Task: estimate the PET-OMat-S (machine-learned potential) result for a neutral Ag-site vacancy in Li2AgSn (Fm-3m, #225) (32-atom host supercell, chemical potentials taken from the elemental phases).
Answer: energy of formation 0.64 eV

Task: estimate the GGA-PBE result for a neutral Zn-site vacancy (next to 1 Se and 3 Te) in ordered Zn0.5Cd0.5Se0.75Te0.25 (P3m1, #156) (32-atom host supercell, chemical potentials taken from the elemental phases) (remark: doubtful: it includes the strain energy of another functional's geometry).
Answer: energy of formation 2.04 eV

Task: estimate the r²SCAN result for a neutral Al-site vacancy (site 2 of 3) in Al3PAs2 (Cc, #9) (36-atom host supercell, chemical potentials taken from the elemental phases) (remark: doubtful: it includes the strain energy of another functional's geometry).
Answer: energy of formation 4.94 eV

Task: estimate the PBE+D3(BJ) result for a neutral Al-site vacancy (next to 1 Al and 3 Se) in ordered AlSe0.5S0.5 (P-6m2, #187) (32-atom host supercell, chemical potentials taken from the elemental phases).
Answer: energy of formation 2.49 eV

Q: What does MACE-MPA-0 (machine-learned potential) give for a neutral Ta vacancy in HgTaO3 (Pm-3m) (40-atom cell, from the pure elements)?
A: The energy of formation is 8.26 eV.

Q: What does r²SCAN give for a neutral N-site vacancy (site 2 of 2) in Hf4CN2 (Cmme, #67) (28-atom host supercell, chemical potentials taken from the elemental phases) (remark: doubtful: it includes the strain energy of another functional's geometry)?
A: The energy of formation is 3.58 eV.

Task: estimate the GGA-PBEsol result for a neutral Br vacancy in rock-salt CsBr (Fm-3m) (32-atom cell, Br-rich).
Answer: energy of formation 4.07 eV

Task: estimate the LAK result for a neutral Hf-site vacancy in ordered Hf0.5Zr0.5O2 (C2/m, #12) (36-atom host supercell, chemical potentials taken from the elemental phases) (remark: doubtful: it includes the strain energy of another functional's geometry).
Answer: energy of formation 19.39 eV

Task: estimate the PET-OMat-S (machine-learned potential) result for a neutral As-site vacancy in zinc-blende GaAs (in the gallium-rich limit, using a cell of 32 atoms).
Answer: energy of formation 2.33 eV

Q: What does GGA-PBE give for a neutral Si-site vacancy (site 6 of 6) in ordered Si0.5Ge0.5 (Cm, #8) (in the germanium-rich limit, using a cell of 36 atoms) (remark: doubtful: it includes the strain energy of another functional's geometry)?
A: The energy of formation is 1.92 eV.

Q: What does GGA-PBEsol give for a neutral Se vacancy in KFeSe2 (C2) (32-atom cell, from the pure elements)?
A: The energy of formation is 2.13 eV.

Task: estimate the MACE-MPA-0 (machine-learned potential) result for a neutral Cd-site vacancy (site 3 of 3) in ordered Cd0.6Hg0.4S (R3m, #160) (30-atom host supercell, chemical potentials taken from the elemental phases).
Answer: energy of formation 3.08 eV

Task: estimate the MACE-MPA-0 (machine-learned potential) result for a neutral Si-on-Mg antisite defect (site 1 of 2) in ordered MgSn0.5Si0.5N2 (I-4, #82) (32-atom host supercell, chemical potentials taken from the elemental phases).
Answer: energy of formation 1.62 eV

Task: estimate the r²SCAN+rVV10 result for a neutral W-site vacancy (site 3 of 4) in ordered WSe1.75Te0.25 (P3m1, #156) (36-atom host supercell, chemical potentials taken from the elemental phases).
Answer: energy of formation 5.06 eV

Task: estimate the rSCAN result for a neutral Nb-site vacancy in NbMoGe4 (Pmc2_1, #26) (24-atom host supercell, chemical potentials taken from the elemental phases) (remark: doubtful: it includes the strain energy of another functional's geometry).
Answer: energy of formation 3.28 eV

Q: What does GGA-PBEsol give for a neutral N-site vacancy (site 3 of 6) in GaAl2N3 (Cm, #8) (36-atom host supercell, chemical potentials taken from the elemental phases)?
A: The energy of formation is 5.44 eV.

Task: estimate the revTPSS result for a neutral Al vacancy (next to 3 P and 1 Sb) in In4Al2PSb5 (P3m1) (36-atom cell, from the pure elements) (remark: doubtful: it includes the strain energy of another functional's geometry).
Answer: energy of formation 1.88 eV

Q: What does SevenNet-l3i5 (machine-learned potential) give for a neutral O-site vacancy in ordered Mg0.25Zn0.75O (I-42m, #121) (32-atom host supercell, chemical potentials taken from the elemental phases)?
A: The energy of formation is 4.50 eV.

Task: estimate the GGA-PBEsol result for a neutral Au vacancy in Ba2PtAuAs2 (P-6m2) (24-atom cell, from the pure elements).
Answer: energy of formation 1.26 eV

Q: What does BLYP give for neutral N at an interstitial site in rutile-type RuO2 ((001) biaxial strain ε = +1%, 24-atom cell, Ru-rich limit) (remark: doubtful: it includes the strain energy of another functional's geometry)?
A: The energy of formation is 4.42 eV.

Task: estimate the r²SCAN result for a neutral Sn-on-Ge antisite defect (site 3 of 5) in Sn4Ge5Si5 (P1, #1) (28-atom host supercell, chemical potentials taken from the elemental phases) (remark: doubtful: it includes the strain energy of another functional's geometry).
Answer: energy of formation 0.13 eV

Task: estimate the MACE-MPA-0+D3(BJ) (machine-learned potential) result for neutral O at an interstitial site in icosahedral boron arsenide (B6As) (in the arsenic-rich limit, using a cell of 56 atoms) (remark: doubtful).
Answer: energy of formation -1.95 eV

Q: What does GGA-PBE give for a neutral Zr-site vacancy (next to 2 C and 4 N) in Zr3CN2 (P-1, #2) (24-atom host supercell, chemical potentials taken from the elemental phases)?
A: The energy of formation is 4.77 eV.

Q: What does rev-vdW-DF2 give for a neutral Se-site vacancy (next to 3 Mo) in TaMoSe2Te2 (P3m1, #156) (24-atom host supercell, chemical potentials taken from the elemental phases)?
A: The energy of formation is 3.47 eV.